DFT results

a silicon dangling bond back-bonded to three silicon atoms near the interface of Al2O3 with Si(001) (0.5 Å into the Si from interface 2, the lower (001) face of Si against Al2O3, total charge 0, reaction: Si• + NH3 → Si-NH2 + H) was studied in HISS (remark: one path at one site in one model; the bonds that change differ from those named; the end is hardly a minimum; the products have a lower arrangement; not checked against measurements), where its energy of the final state relative to the neutral dangling bond alone and NH3 in the gas equals 0.83 eV.